DFT results

compound, case, method, remark, relative ideal tensile strength change compared with the pristine crystal tensioned along the same axis in its primitive cell [%]
symmetric tilt grain boundary (10-13)[1-210] in hexagonal close-packed ruthenium, "strained perpendicular to the boundary plane at 0 K, in-plane lattice constants frozen, 44-site cell, smallest lateral dimension 2.7 Å, interboundary distance 13 Å", RPBE, not checked against measurements; too small to tell from the scatter between runs, -5.2